Computed values

r²SCAN run on Rb2Nb5O8 (space group P4/mmm) finished: formation enthalpy = -2.36 eV per atom
r²SCAN run on YIrSi (space group P213) finished: magnetization M = 0.00 Bohr magnetons per atom